DFT results

r2SCAN+rVV10 with HSE06 band edges run on P42/nmc HfO2(100) on P63mc GaN(11-20) finished: valence band offset E_v(HfO2) − E_v(GaN) = -1.89 eV, conduction band offset E_c(HfO2) − E_c(GaN) = 1.22 eV [experimental value: the interface of GaN with HfO2: valence band offset = 0.3 eV (in size); the interface of HfO2 with GaN: conduction band offset = 0.5 eV (in size)]
r2SCAN+rVV10 run on La2H4Br (R-3m, No. 166) finished: bulk modulus B_0 = 59 GPa
DFT-r2SCAN run on amorphous Al0.5Ba0.5O0.76N0.33 on GaN (remark: a learned potential made the glass) finished: mass density of the insulator = 4.35 g/cc, ε_∞ of the gate dielectric = 3.62
DFT-r2SCAN run on Ta5(NH2)N8 (C2/m, No. 12) finished: magnetic moment per atom = 0.00 μB/atom
r2SCAN+rVV10 run on tetragonal ZrSiS(001) covered by MAX-phase Ti2AlN(0001) finished: work of separation W_sep = 3.24 J/m2, smallest cross-interface atomic separation = 2.41 Å, Φ(Ti2AlN) − Φ(ZrSiS) = 0.0265 eV
r2SCAN+rVV10 with HSE06 band edges run on Ir(111) deposited on TiO2-ended BaTiO3(001) finished: n-type Schottky barrier height = 0.296 eV
r2SCAN+rVV10 with HSE06 band edges run on rhombohedral Bi2Se3(0001) with a cubic CuI(111)A overlayer finished: valence band offset E_v(CuI) − E_v(Bi2Se3) = 0.336 eV, conduction band offset E_c(CuI) − E_c(Bi2Se3) = 2.67 eV
DFT-r2SCAN run on Ta2Be3Ge (P6_3/mmc, No. 194) finished: mass density = 10.45 g/cc, energy relative to the most stable decomposition products = -14 meV/atom, cohesive energy E_c = 5.54 eV/atom, DOS at E_F = 0.21 per eV per atom
r2SCAN+rVV10 with HSE06 band edges run on trigonal PtSe2(0001) contact on trigonal MgBr2(0001) (remark: this method failed a lab check: a barrier's change between two metals on one substrate) finished: n-type Schottky barrier height = 2.33 eV, p-type Schottky barrier height = 3.13 eV
r2SCAN+rVV10 with HSE06 band edges run on cubic SiGe(110) with an orthorhombic CaZrO3(100) overlayer finished: valence band offset E_v(CaZrO3) − E_v(SiGe) = -3.99 eV, conduction band offset E_c(CaZrO3) − E_c(SiGe) = 0.630 eV
HSE06 with spin–orbit coupling run on In0.75Al0.25As0.25Sb0.75/In0.75Al0.25Sb on In0.75Al0.25As0.25Sb0.75(001) finished: conduction band offset E_c(In0.75Al0.25Sb) − E_c(In0.75Al0.25As0.25Sb0.75) = 0.295 eV, valence band offset E_v(In0.75Al0.25As0.25Sb0.75) − E_v(In0.75Al0.25Sb) = -0.159 eV, calculated band gap of In0.75Al0.25As0.25Sb0.75 = 0.433 eV, calculated band gap of In0.75Al0.25Sb = 0.569 eV
dielectric-dependent PBE0 run on 4H-SiC channel with an amorphous Y0.6Ge0.4O1.7 dielectric (remark: a learned potential made the glass) finished: calculated forbidden gap width of the dielectric = 5.76 eV
r2SCAN+rVV10 run on tetragonal CuAlS2(110) covered by hexagonal AuSn(0001) (remark: this method failed a lab check: work of separation) finished: work of separation W_sep = 0.534 J/m2
r2SCAN with HSE06 band edges run on BeTe(110) covered by Ru2Si (remark: this method failed a lab check: a barrier's change between two contacts on one III–V crystal; this method failed a lab check: a barrier's change between two nitrides or other such compounds on Si or Ge) finished: n-type Schottky barrier height = 1.31 eV, p-type Schottky barrier height = 1.10 eV
r2SCAN+rVV10 run on Sc3Bi (Pm-3m, No. 221) finished: shear elastic modulus = 27 GPa, elastic modulus = 72 GPa
r2SCAN+rVV10 run on tetragonal SrS2(112) covered by cubic CuI(110) finished: work of separation W_sep = 0.883 J/m2, smallest cross-interface atomic separation = 2.23 Å, interface dipole = 1.07 eV